With ωB97M-V/SMD//B3LYP-D4 with 12 explicit outer waters, we obtain for the aqueous half-reaction [Ru(C6H5N3)(H2O)5]³⁺ + e⁻ ⇌ [Ru(C6H5N3)(H2O)5]²⁺ (ligand, in any protonation state: benzotriazole) (remark: the method's mean absolute error on like measurements is 0.19 V; a structure keeps a stray imaginary mode) a standard electrode potential vs SHE of 0.44 V.